Computed values

WPtS$_4$ (tungsten platinum sulfide) (P2/m) (at 0.5 GPa) was studied in r2SCAN+rVV10, where its maximum distance from W to its first-shell neighbors equals 2.426 angstrom and its relative volume change equals -1.340 %.
Mo1 O9 Re1 Te1 (Amm2) was studied in AM05 (remark: doubtful: it includes the strain energy of another functional's geometry), where its formation energy per atom equals -1.33 eV atom⁻¹.
Within PBEsol, Fe3CoMn3 (Cm) (-1% biaxial strain in the (100) plane) (remark: doubtful) is found to have a volume per atom of 9.9 Å3/atom.
Within LDA, Pb₂HfNbO₆ (P4/mmm) (uniaxially strained by -3% along [100], zero transverse strain) is found to have an average nearest-neighbour interatomic distance of 2.148 angstrom, a minimum first-shell distance around Hf of 1.961 angstrom and a maximum distance from Hf to its first-shell neighbors of 2.053 angstrom.
Within PBE, NiCu2 (I4/mmm) (-0.8% biaxial strain in the (001) plane) (remark: doubtful) is found to have a DOS near E$_F$ (about ±0.2 eV) of 0.669 states/eV per atom.
Within LDA, ReMoO$_6$ (rhenium molybdenum oxide) (P4/mmm) is found to have a formation energy per atom of -2.18 eV atom⁻¹.
Within PBE0, WSTe (P-3m1) (-1.5% biaxial strain in the (0001) plane) is found to have a computed band gap of 1.32 eV.
LiCu$_3$In$_2$ intermetallic (P$\bar{3}$m1) was studied in PW91, where its DOS near E$_F$ (about ±0.4 eV) equals 0.375 states/eV per atom.
Within PBEsol+D3, orthorhombic MgGeN2 (Pna21) (-2.25% biaxial strain in the (001) plane) is found to have a m$_e$* of 0.25 mₑ.
Ge5 Si7 (Pmm2) was studied in GFN1-xTB (tight binding), where its bulk elastic modulus equals 78 GPa.
Within PBEsol, CdAl$_4$O$_7$ (cadmium aluminum oxide) (C2/c) (+2.4% uniaxial strain along [100]) (remark: doubtful) is found to have a hole eff. mass (directional harmonic avg.) of 1.381 mₑ.
Within r²SCAN, Cd4 Mg2 S3 Se3 (P3m1) is found to have a formation energy per atom of -1.03 eV atom⁻¹.
Within PBEsol, FeNi$_2$ intermetallic (Cmmm) is found to have a formation energy per atom of -0.06 eV atom⁻¹.
BaSi$_2$ (barium silicide) (R$\bar{3}$m) was studied in LDA, where its computed band gap equals 0.00 eV. In experiments on BaSi2 (orthorhombic, BaSi2 type, Pnma), the band gap is 1.3 eV (300 K, indirect; one of two listed values).
B2 NiAl (Pm$\bar{3}$m) was studied in SevenNet-l3i5 (machine-learned potential), where its longitudinal wave speed c$_L$ in a polycrystal equals 6.139 km/s, its transverse elastic wave velocity in the polycrystal equals 2.765 km/s and its Debye temperature derived from elastic moduli equals 405.2 K.
CuGaW$_2$O$_8$ (copper gallium tungsten oxide) (P2) was studied in PBE0, where its computed minimum direct band gap equals 2.258 eV.